Simulation summary

[HSE06] CsLiSeO4 [No. 216], neutral vacancy on the Se sublattice (VSe), 56 atoms per supercell (remark: doubtful: the cell's symmetry or starting geometry may have kept it from a lower structure): calculated widest DOS gap near the Fermi level EF = 3.352 eV, calculated highest occupied to lowest unoccupied eigenvalue gap = 3.352 eV, net spin magnetic moment per cell = 6 Bohr magnetons, largest on-site spin moment = 1.290 Bohr magnetons
[HSE06] yttrium zinc nitride YZn3N3 [No. 194], As dopant on a N site (AsN) (6-fold site), 1-in-18 replacement: calculated widest DOS gap near the Fermi level EF = 1.620 eV, calculated highest occupied to lowest unoccupied eigenvalue gap = 1.620 eV
[HSE06] Cd4HgS3Te2 [No. 8]: calculated widest DOS gap near the Fermi level EF = 0.980 eV, calculated highest occupied to lowest unoccupied eigenvalue gap = 0.980 eV
[HSE06] Ge2N2O [Cm], Zn substituting for Ge, 1 in 12: calculated widest DOS gap near the Fermi level EF = 2.096 eV, calculated highest occupied to lowest unoccupied eigenvalue gap = 1.549 eV, net spin magnetic moment per cell = 2 Bohr magnetons, largest on-site spin moment = 0.689 Bohr magnetons